wurtzite GaN with Be on 12.5% of the cation sites and Ge on 12.5% of the cation sites, stress-free, one quasi-random Ga36Be6Ge6N48 cell by DFT (PBEsol) (remark: not checked against measurements) -> static permittivity perpendicular to c (at fixed strain) 10.44, static permittivity along c (at fixed strain) 11.71
Ca-doped wurtzite ZnS with Ca on 33.3% of cation sites, stress-free, one quasi-random Zn32Ca16S48 cell by DFT-LDA (remark: not checked against measurements) -> static permittivity perpendicular to c (at fixed strain) 10.26, static permittivity along c (at fixed strain) 11.48, optical permittivity perpendicular to c 5.70, optical permittivity along c 5.81